Computed values

| Compound | Space group | Functional | E_f [eV per atom] |
|---|---|---|---|
| Ta5H3 | P1, triclinic | r²SCAN | -0.19 |
| Ca2PdO3 | Immm, orthorhombic | r²SCAN | -2.34 |
| CrTe8Se7O32 | P1, triclinic | r²SCAN | -0.96 |
| SrSmAlO4 | I4mm | r²SCAN+rVV10 | -3.52 |
| BiCdO2Cl | P21/m, monoclinic | r²SCAN+rVV10 | -1.44 |
| HfTa63N64 | Fm-3m, cubic | GGA-PBEsol | -1.06 |
| NaCa3RuO6 | R-3c, rhombohedral | r²SCAN | -2.46 |
| YCu2ScTe4 | P2/m, monoclinic | r²SCAN+rVV10 | -0.97 |
| Ga2Sb2Te5 | C2/m, monoclinic | rev-vdW-DF2 | -0.13 |
| K2ZnGeTe4 | I-42m, tetragonal | r²SCAN+rVV10 | -0.72 |
| RuPt3 | P4/nmm | r²SCAN | -0.02 |
| Bi3SbO7 | P-1, triclinic | HSE06+D3 | -1.32 |
| KSn2Se4 | Cm | r²SCAN | -0.71 |
| Fe3Co3Ge2 | Pmmm, orthorhombic | r²SCAN | -0.10 |
| Zr2Ta3Si4 | P21/c, monoclinic | r²SCAN | -0.86 |
| Tl4SnI6 | P4/mnc | r²SCAN+rVV10 | -0.68 |